First-principles data

- low-density non-crystalline InGaZnO₄ (mass density 5.24 g/cm³), 12 O atoms (those within 4 Å of the defect) at an O vacancy (charge 0; the missing O was bonded to 1 Ga and 2 Zn; nearest metals Ga at 1.6 Å, Zn at 1.7 Å, Zn at 2.1 Å, Zn at 2.9 Å and Ga at 3.0 Å): r²SCAN (remark: not checked against measurements; a learned potential made the glass; includes a lasting rearrangement of the glass) mean initial-state O 1s core-level shift (CLS) in binding energy vs. the same atoms without the defect 0.04 eV